First-principles data

| compound | symmetry | system | theory | remark | result |
|---|---|---|---|---|---|
| AsGa | - | H interstitial neighboring a H interstitial, charge 0, atom: Ga with 4 As at 2.44 to 2.49 Å, 2.3 Å from the defect | HSE06 ΔSCF on r2SCAN geometries | such values missed their lab check, which had only other elements; one k-point can split like atoms by about 0.3 eV | Ga 2p core-level shift (CLS) referenced to the ideal bulk crystal 0.00 eV |
| 4H-SiC | P63mc | Sr on Si's site, 4H polytype, quasi-cubic (k) Si site, charge -2, no free-carrier scattering, 1e20 defects/cm³, averaged over directions | HSE06 (partly with r2SCAN force constants) + T-matrix and Boltzmann transport | the same calculation in r2SCAN missed its lab check on dopants that give free carriers; the defect's scattering is probably a little low; may not be converged in the phonon mesh; from a small supercell, whose images affect the defect strongly | LTC at 300 K with a 20 nm boundary MFP 24.8 W/m-K; LTC at 300 K with a 100 nm boundary MFP 51.6 W/m-K; LTC at 300 K with a 1000 nm boundary MFP 80.5 W/m-K |
| θ-TaN(0001), with a full layer of NH in the places of the next N | - | surface N atom (bonded to H and 3 Ta, and to Hf of the adsorbate; 0.1 Å above the adsorbate-free surface's top heavy atom; one of 2 alike) beside the adsorbed product of the step N-H* + HfCl4 → N-HfCl3* + HCl, coverage 1.12 per nm² | r2SCAN ΔSCF on r2SCAN+rVV10 geometries | its lab check passed, but had no case like this; an idealized termination; the slab is probably too thin, so it may be 0.4 eV off; the product may have lower forms | N 1s XPS peak position on a Fermi-referenced binding-energy scale calibrated with one measured line 396.93 eV; N 1s chemical shift referenced to the substrate's own N 1s line -0.97 eV; initial-state contribution to the N 1s core-level shift relative to the substrate peak -1.28 eV; final-state relaxation term in BE(N 1s) − BE(substrate N 1s) 0.31 eV |
| InGaZnO4 quenched into the amorphous state at 270 K ps⁻¹ | - | O atom (bonded to 1 In and 2 Zn at 1.89 to 2.09 Å), defect-free, quenched sample 2 | r2SCAN | such values missed their lab check; a learned potential made the glass | oxygen-17 quadrupolar coupling C_Q 1.73 MHz; asymmetry parameter η of the electric field gradient tensor 0.39 |